Calculated properties

At the DFT-HSE06 level, In2S2Se in I41md, tetragonal shows a calculated E_g^dir of 2.70 eV and a calculated band gap with SOC of 2.65 eV.
At the DFT-HSE06 level, Bi2O5Rb4 in Cm, monoclinic shows a calculated E_g^dir of 4.11 eV, a calculated band gap with SOC of 3.89 eV and a calculated direct gap E_g,dir with spin-orbit coupling included of 4.03 eV.
According to r2SCAN+U, ClO4PV in C2/c, monoclinic has a calculated E_g^dir of 1.29 eV.
According to DFT-HSE06, C2H7BF4N4O in P21/c, monoclinic has a calculated E_g^dir of 6.64 eV and a calculated band gap with SOC of 6.61 eV.
According to DFT-HSE06, TlSbH2F8 in C2/m has a calculated E_g^dir of 6.00 eV, a calculated band gap with SOC of 5.52 eV and a calculated direct gap E_g,dir with spin-orbit coupling included of 5.97 eV.
According to DFT-HSE06, La2O6W in P21/c, monoclinic has a calculated E_g^dir of 4.73 eV, a calculated band gap with SOC of 4.54 eV and a calculated direct gap E_g,dir with spin-orbit coupling included of 4.68 eV.
At the DFT-HSE06 level, MnAlCrO4 in Imma shows a calculated E_g^dir of 4.12 eV.
At the DFT-HSE06 level, Rb2NbCl6 in Fm-3m shows a calculated E_g^dir of 1.68 eV.
At the DFT-HSE06 level, Cl2F2Fr2Hg in I4/mmm, tetragonal shows a calculated E_g^dir of 4.62 eV, a calculated band gap with SOC of 3.58 eV and a calculated direct gap E_g,dir with spin-orbit coupling included of 4.36 eV.
At the DFT-HSE06 level, CuH8C10O4F6 in P-1, triclinic shows a calculated E_g^dir of 3.87 eV.
According to r2SCAN+U, BaYPuO6 in P-31c has a calculated E_g^dir of 2.25 eV and a calculated band gap with SOC of 1.81 eV.
At the DFT-r2SCAN level, Li3NaO6Pb2 in C2/m, monoclinic shows a calculated E_g^dir of 2.13 eV and a calculated band gap with SOC of 2.03 eV.
According to GW (G₀W₀@r2SCAN), AgAlGeS4 in I-4, tetragonal has a calculated E_g^dir of 3.97 eV, a QP renormalization factor Z_VBM of 0.77, a Z factor at the conduction band edge of 0.80, a calculated band gap with SOC of 3.67 eV and a calculated direct gap E_g,dir with spin-orbit coupling included of 3.96 eV.
According to DFT-HSE06, I6LiMnTl2 in P-1, triclinic has a calculated E_g^dir of 0.19 eV.
At the DFT-r2SCAN level, Ni2ScSn2V in Pmn21, orthorhombic shows a calculated E_g^dir of 0.57 eV and a calculated band gap with SOC of 0.42 eV.
According to r2SCAN+U, Pb4CrSb3O13 in R3m has a calculated E_g^dir of 1.07 eV and a calculated band gap with SOC of 0.93 eV.